At the DFT (PBEsol) level, F at the O position in Rh$_{3}$CaO$_{4}$ (Pm-3n) (1/16 substitution) shows an electronic DOS in a window of about ±0.4 eV centered on the Fermi energy of 0.804 states/eV per atom.
According to MVS, Hf3Si2 (P4/mbm) has an electronic DOS in a window of about ±0.4 eV centered on the Fermi energy of 0.531 states/eV per atom.
According to DFT (PBEsol), a neutral Rh vacancy in PdRh$_{2}$ (P-3m1) (27-atom supercell) has an electronic DOS in a window of about ±0.4 eV centered on the Fermi energy of 1.559 states/eV per atom.
At the SG4 level, Ga$_{7}$Cu$_{5}$Sc (Cm) shows an electronic DOS in a window of about ±0.4 eV centered on the Fermi energy of 0.266 states/eV per atom.
At the r²SCAN+rVV10 level, P at the S position (next to 1 Nb and 2 Ta) in WNb$_{2}$TaS$_{8}$ (Pmm2) (1/16 substitution) shows an electronic DOS in a window of about ±0.4 eV centered on the Fermi energy of 0.498 states/eV per atom.
According to HSEsol, Pd$_{4}$ScCa$_{2}$Ge$_{3}$ (P-4m2) has an electronic DOS in a window of about ±0.4 eV centered on the Fermi energy of 0.413 states/eV per atom, a Voigt–Reuss–Hill shear modulus of 28.66 GPa, a VRH-averaged elastic modulus E of 78.40 GPa, a second-order elastic constant C$_{11}$ of 133.4 GPa, a second-order elastic constant C$_{12}$ of 56.47 GPa and a second-order elastic constant C$_{13}$ of 99.75 GPa.
According to HSEsol, Rh2CuAl (P4/mmm) has an electronic DOS in a window of about ±0.4 eV centered on the Fermi energy of 0.594 states/eV per atom.
According to OFR2, GaAu$_{2}$BaSi (P4/nmm) has an electronic DOS in a window of about ±0.4 eV centered on the Fermi energy of 0.501 states/eV per atom.
According to r²SCAN+rVV10, Ga substituting for Pt in FePt2Ni9 (P4/mmm) (1 in 8) has an electronic DOS in a window of about ±0.4 eV centered on the Fermi energy of 0.864 states/eV per atom, a spin polarization near the Fermi level of -63.41 %, a net μ$_{spin}$ per cell of 41.28 μB and a highest spin magnetic moment among all atomic sites of 3.198 μB.
At the DFT (r2SCAN) level, SrAg5Al7 (Cm) shows an electronic DOS in a window of about ±0.4 eV centered on the Fermi energy of 0.240 states/eV per atom.
At the HSE12+SOC level, Ir$_{9}$ZrHf$_{2}$ (P4/mmm) shows an electronic DOS in a window of about ±0.4 eV centered on the Fermi energy of 0.455 states/eV per atom.
At the DFT (PBEsol) level, Fe at the Cu position (next to 8 Al, 4 Cu and 2 Ni) in Al$_{6}$Cu$_{3}$Ni$_{2}$Pt (Fmm2) (1/6 substitution) shows an electronic DOS in a window of about ±0.4 eV centered on the Fermi energy of 0.356 states/eV per atom, a spin polarization near the Fermi level of -8.43 %, a net μ$_{spin}$ per cell of 0.787 μB and a highest spin magnetic moment among all atomic sites of 0.804 μB.